First-principles data

When a free-standing Hf0.5Zr0.5O2 slab (parent phase: polar orthorhombic Pca21, orientation: (001), cation layers: 6) (polar axis c, Hf and Zr in alternate planes, at +1.5% biaxial strain, with 1 × (OH⁻ added on the positive face and H⁺ added on the negative face) per 27 Å² cell) is calculated with HSE06 on r2SCAN+rVV10 geometries (remark: not checked against measurements; sensitive to the arrangement of H; the k-mesh can miss a band edge), the ionisation energy (polarization's positive face) is 7.46 eV, the ionisation energy (polarization's negative face) is 7.05 eV, the electron affinity (polarization's positive face) is 2.37 eV, the electron affinity (polarization's negative face) is 1.96 eV and the calculated band gap (counting any surface states) is 5.1 eV.
We ran r2SCAN+rVV10 on a substrate-free HfO2 film 8 cation layers thick, cut parallel to the (100) plane of the tetragonal P42/nmc crystal ((a, b, c) = (3.6, 3.6, 5.2) Å for indexing, bare slab in a (2 × 1) simulation cell) (remark: not checked against measurements; the film left that phase as it relaxed, and what it became depends on the search; the k-mesh can miss a band edge) and found that its ionisation energy (mean of both faces) is 5.95 eV, its electron affinity (mean of both faces) is 1.68 eV and its calculated band gap (counting any surface states) is 4.3 eV.
We ran one-shot HSE06 on r2SCAN+rVV10 orbitals and geometries on a free-standing (111) film of 5 cation layers cut from polar orthorhombic (Pca21) ZrO2 (polar axis c, with 2 × (OH⁻ added on the positive face and H⁺ added on the negative face) per 46 Å² cell) (remark: this method missed its lab check; sensitive to the arrangement of H; the k-mesh can miss a band edge) and found that its ionisation energy (from the bulk band edge, polarization's positive face) is 6.51 eV and its ionisation energy (from the bulk band edge, polarization's negative face) is 6.49 eV.